Calculated properties

When W2TeO9 [Cmmm] is calculated with HSE06@PBE, the theoretical direct gap Eg,dir is 3.127 eV.

We ran SevenNet-0 (machine-learned potential) on NiCuAl2 [P4/mmm] (remark: doubtful: it relaxed to a cell whose proportions differ from the given one's by over 8%) and found that its volume per atom is 13 Å^3/atom.

We ran PBE on LaYTe6 [Amm2] (+1.6% biaxial strain in the (001) plane) (remark: doubtful) and found that its D(E) averaged from about 0.2 eV below to about 0.2 eV above EF is 0.304 states/eV per atom.

When rutile TiO2 [P42/mnm] is calculated with GW (G0W0@PBE), the theoretical Eg is 3.1 eV. As measured, it has a band gap of 3.0 eV (rutile).